Simulation summary

[PET-OMat-S (machine-learned potential)] Ta2W3NbC6 in Cm: bulk modulus = 323 GPa
[PBE+D3(BJ)] ordered Bi2S1.5Te1.5 in R3m, uniaxial strain ∥ [1-100]: -2% (remark: doubtful): electron band mass = 0.21 m0
[DFT (LDA)] ZrSSe in R3m: E_f = -1.36 eV/atom
[DFT (LDA)] NaGaSi2O6 in C2/c: calculated bandgap energy = 4.07 eV
[DFT-PBE] HfSnO4 in P-4m2: calculated bandgap energy = 1.47 eV
[SevenNet-l3i5+D3(BJ) (machine-learned potential)] MoSSe in P-6m2, uniaxial strain ∥ [0001]: +0.5%: energy difference ΔE with respect to the unstrained lattice = 0.080 meV atom⁻¹, uniaxial stress (tension positive) = 0.264 GPa
[PET-OMat-S (machine-learned potential)] ordered AlP0.5Sb0.5 in P3m1: lowest zone-center optical phonon frequency (negative if imaginary) = 67.53 cm⁻¹
[DFT-PBEsol] EuSrVO4 in I4mm, uniaxial strain ∥ [100]: -2%: volume = 12.5 Å³ per atom